## Zr5Al2Te2 in Cmce, orthorhombic
DFT (r2SCAN) results
mean atoms-in-molecules (AIM) basin volume for Zr: 17.6 Å³
mean atoms-in-molecules (AIM) basin volume for Al: 22.4 Å³
mean atoms-in-molecules (AIM) basin volume for Te: 32.2 Å³

## Sr4Pd5PtP6 in Immm, orthorhombic
DFT (r2SCAN) results
formation energy: -1.0 eV/atom

## KMgRuCl6 in P312, trigonal
r2SCAN+rVV10 results
energy above the convex hull: 29 meV per atom
cohesive energy: 3.53 eV/atom
crystallographic density Dx: 2.68 g cm⁻³

## Li4AgCrCl8 in Cmmm
r2SCAN with spin–orbit coupling results
magnetic anisotropy constant K: 0.011 MJ/m³
MAE: 0.020 meV per magnetic atom
spin-only magnetisation: 0.13 T

## ordered RhSb0.5As0.5 in Pmc21, orthorhombic
hybrid DFT (HSE06) results
calculated band gap: 0.0 eV

## K5EuTaP4 in Cc
r2SCAN+rVV10 results
mean atomic volume: 30 Å³ per atom

## TlCu3Te3 in R-3, rhombohedral
r2SCAN+rVV10 results
centre of gravity of the occupied Te 5s states with respect to the Fermi energy: -11.55 eV
5p orbital population per Te atom (occupied states): 4.5
centre of gravity of the occupied Te 5p states with respect to the Fermi energy: -3.06 eV

## C2H2BClF3N in P-1, triclinic
r2SCAN+rVV10 results
dNN(C–H): 1.09 Å
dNN(C–N): 1.14 Å
dNN(B–F): 1.37 Å
dNN(C–Cl): 1.78 Å

## TiBe in Pm-3m, cubic
DFT (r2SCAN) results
plasma frequency ωp: 2.47 eV
r.m.s. Fermi speed: 3.52 ×10⁵ m/s
bulk resistivity × electron mean free path: 29.8 ×10⁻¹⁶ Ω m²

## Hf4CoZn3 in P4/mmm
DFT (r2SCAN) results
unscreened Drude ħω_p: 2.59 eV
minimum unscreened plasma energy over polarizations: 2.01 eV
lowest volume plasmon energy Ep: 15.65 eV
fraction of incident sunlight absorbed by an opaque specimen: 46 %
VLT (10 nm film): 20 %
spectral width of the hyperbolic regime: 0.00 eV

## BaLaAg10 in Pmmm, orthorhombic
DFT (r2SCAN) results
4d orbital population per Ag atom (occupied states): 9.9
centre of gravity of the occupied Ag 4d states with respect to the Fermi energy: -4.91 eV

## Ba5P2O2 in Fmmm
r2SCAN+rVV10 results
energy separation between the two highest valence bands: 0.05 eV

## double perovskite LiLa2TaO6
r2SCAN shifted to the HSE06 gap results
long-wavelength limit of the optical refractive index n∞: 2.06
clamped-ion dielectric permittivity ε(∞): 4.23
n at 589 nm: 2.10
birefringence Δn at long wavelengths: 0.032
Δn(589 nm): 0.034
Abbe number: 38

## TiNi in I4/mmm, tetragonal
DFT (r2SCAN) results
electronic DOS at the Fermi energy: 1.02 per eV per atom

## Ga2SiS in I-42d, tetragonal
DFT (r2SCAN) results
C11: 104 GPa
C12: 54.4 GPa
C13: 48.1 GPa
C33: 110 GPa
C44: 51.4 GPa
C66: 56.1 GPa

## CsTlCuCl6 in C2, monoclinic
r2SCAN+rVV10 results
dNN(Cu–Cl): 2.28 Å
dNN(Tl–Cl): 2.51 Å
dNN(Cs–Cl): 3.38 Å

## Sc2ZrRu3Si3 in Amm2, orthorhombic
DFT (r2SCAN) results
Sc 3d PDOS at EF (states/eV/Sc atom): 0.23
Zr 4d PDOS at EF (states/eV/Zr atom): 0.35
Ru 4d PDOS at EF (states/eV/Ru atom): 0.37
Si 3p PDOS at EF (states/eV/Si atom): 0.12

## Y4NS3 in I4/mmm, tetragonal
DFT (r2SCAN) results
CIE L*: 79
CIELAB a*: 6
b* value: 69
colour coordinate C* (CIELAB): 69

## SrLa2Rh4As4 in Pmmm, orthorhombic
DFT (r2SCAN) results
unscreened Drude ħω_p: 2.66 eV
minimum unscreened plasma energy over polarizations: 1.90 eV
lowest volume plasmon energy Ep: 14.47 eV
fraction of incident sunlight absorbed by an opaque specimen: 50 %
VLT (10 nm film): 30 %
spectral width of the hyperbolic regime: 0.00 eV

## BiTeO4 in C2/c, monoclinic
DFT (r2SCAN) results
Bi 6s PDOS at EF (states/eV/Bi atom): 0.004
Bi 6p PDOS at EF (states/eV/Bi atom): 0.075
Te 5s PDOS at EF (states/eV/Te atom): 0.25
Te 5p PDOS at EF (states/eV/Te atom): 0.052
O 2p PDOS at EF (states/eV/O atom): 0.11

## FrMn(HSO4)(SO4)·2H2O in P1, triclinic
r2SCAN+U results
mean atoms-in-molecules (AIM) basin volume for Fr: 41.1 Å³
mean atoms-in-molecules (AIM) basin volume for Mn: 10.1 Å³
mean atoms-in-molecules (AIM) basin volume for H: 1.8 Å³
mean atoms-in-molecules (AIM) basin volume for S: 3.6 Å³
mean atoms-in-molecules (AIM) basin volume for O: 16.9 Å³

## C16H13IN2S in P-1, triclinic
r2SCAN+rVV10 results
mean atoms-in-molecules (AIM) basin volume for C: 10.5 Å³
mean atoms-in-molecules (AIM) basin volume for H: 6.6 Å³
mean atoms-in-molecules (AIM) basin volume for N: 11.6 Å³
mean atoms-in-molecules (AIM) basin volume for S: 26.3 Å³
mean atoms-in-molecules (AIM) basin volume for I: 57.6 Å³

## TaSe4 in P4/mcc, tetragonal
DFT (r2SCAN) results
average partial charge on tantalum by Bader partitioning: 1.71 e
average partial charge on selenium by Bader partitioning: -0.43 e

## Li4Tb3BiS8 in R-3m, rhombohedral
DFT (r2SCAN) results
mean atomic volume: 21 Å³ per atom

## Rh5CuZn4 in P4/mmm
DFT (r2SCAN) results
Rh 4d PDOS at EF (states/eV/Rh atom): 1.20
Cu 3d PDOS at EF (states/eV/Cu atom): 0.81
Zn 3d PDOS at EF (states/eV/Zn atom): 0.029

## AlP3 in R-3m, rhombohedral
DFT (r2SCAN) results
G: 41.5 GPa
Young's modulus: 105 GPa
Poisson coefficient: 0.27
crystallographic density Dx: 2.91 g cm⁻³
bulk modulus −V(∂P/∂V): 71.5 GPa
AU: 1.2

## CrNb2Se4 in C2/m, monoclinic
DFT (r2SCAN) results
G: 48.6 GPa
Young's modulus: 121 GPa
Poisson coefficient: 0.25
crystallographic density Dx: 6.59 g cm⁻³
bulk modulus −V(∂P/∂V): 79.7 GPa
AU: 0.31

## CaRh4As12 in Im-3, cubic
DFT (r2SCAN) results
formation energy: -0.5 eV/atom

## CaAgZn2 in Cmcm, orthorhombic
DFT (r2SCAN) results
ε″ (interband, 3 eV): 6.0
ε″ (interband, 5 eV): 3.4

## ordered NaCuTe0.5Se0.5 in P-6m2, hexagonal
DFT (r2SCAN) results
4p orbital population per Se atom (occupied states): 5.1
Se 4p-band center vs. VBM (occupied states): -3.90 eV

## NiCo2O4 in Imma
r2SCAN+U results
formation energy: -1.2 eV/atom

## RbCdMnCl5 in C2/c, monoclinic
r2SCAN+U+rVV10 shifted to the HSE06 gap results
index of refraction at 11° to the a-axis for a wavelength of 589 nm: 1.72
real part of the refractive index for E ∥ b at 589 nm: 1.74
refractive index n for 589 nm light polarised at 10° to the c axis: 1.75